Calculated properties

We ran PET-OMAD-S (machine-learned potential) on Cd3HgS2Te2 [R3m] and found that its volume per atom is 29 Å3/atom.
When ordered Mo₀.₅W₀.₅V₂ [No. 216] is calculated with HISS, the lowest ω_opt(Γ) (< 0 if imaginary) is 176.8 cm⁻¹.
We ran optPBE-vdW on ordered Ta₀.₅Nb₀.₅VN₂ [No. 25] and found that its E_form is -1.3 eV atom⁻¹.
When Ba₃Sr₃SSe₃Te₂ [No. 8] is calculated with vdW-DF-C09 (remark: doubtful: it includes the strain energy of another functional's geometry), the E_form is -2.2 eV atom⁻¹.
We ran DFT (r2SCAN) on Ta₂WNbP₄ [No. 187] and found that its volume per atom is 15 Å3/atom.
We ran WC on Hf₂ZrTi₃N₆ [No. 12] and found that its DOS within ~0.4 eV of EF is 0.394 states/eV per atom.
When Sr2Ag [Pnnm] (at 2 GPa) is calculated with hybrid DFT (HSE06), the lowest ω_opt(Γ) (< 0 if imaginary) is 34.45 cm⁻¹.
When Na2BaSnBr6 [R3] is calculated with vdW-DF, the volume per atom is 37 Å3/atom.
When Mg₂VAs₃ [No. 36] is calculated with DFT (PBEsol), the modulus of rigidity (Hill average) is 6.92 GPa, the Young's modulus (Voigt–Reuss–Hill average) is 19.77 GPa, the highest Γ-point phonon frequency of the simulation cell is 348.5 cm⁻¹, the isotropic Poisson ratio (VRH) is 0.428, the longitudinal sound speed in the polycrystalline material is 3.883 km s⁻¹ and the polycrystalline shear wave velocity is 1.379 km s⁻¹.
When CuPbBi [F-43m] is calculated with DFT (r2SCAN), the lowest ω_opt(Γ) (< 0 if imaginary) is 55.65 cm⁻¹.
We ran SevenNet-0 (machine-learned potential) on Cs₂RbCdF₆ [No. 12] and found that its volume per atom is 23 Å3/atom.
We ran DFT (PBEsol) on ordered HfTa₀.₅Nb₀.₅Ge [No. 71] (shear strain of +4.5% between the [001] and [010] directions) and found that its lowest ω_opt(Γ) (< 0 if imaginary) is 88.89 cm⁻¹.